Simulation summary

Mg-Sc-Ni-Cu compound MgScNiCu (#216), point defect Zr(Sc), 1 in 8 by DFT-r2SCAN → N(E) within ~0.4 eV of EF 0.631 states/eV per atom
LaPrSc2Pt4Ge4 (#12) by SOGGA11 → N(E) within ~0.4 eV of EF 0.755 states/eV per atom, electron spin polarization in an energy window around EF 46.30 %, maximum spin magnetic moment on a single atom 1.915 μB